Calculated properties

| Compound | Space group | Case | Theory | Computed band gap [eV] |
|---|---|---|---|---|
| PtIr | Pmma, orthorhombic | lattice fixed to that of CoPt | hybrid DFT (HSE06) | 0.00 |
| ZnAl2SiN4 | I-42m | on the lattice of ZnAl2GeN4 | r2SCAN+SOC | 3.77 |